DFT results

r2SCAN meta-GGA gives LaYO2(O2) (space group Cm) an ion-clamped dielectric constant (r²SCAN) of 4.04.
r2SCAN meta-GGA gives Ba6AgP2 (space group P-31m) an enthalpy of formation of -0.72 eV atom⁻¹.